We ran HSE06 hybrid DFT on NaClF [I4/mmm] (-1.6% biaxial strain in the (110) plane) (remark: doubtful: the cell may not be fully relaxed) and found that its mean nearest-neighbour (NN) spacing is 2.187 Å and its shortest bond length from Na to its first coordination sphere is 2.287 Å.
We ran r2SCAN meta-GGA on LaNiGaSi [Cmcm] and found that its Debye temperature ΘD from the average sound velocity is 363.3 K.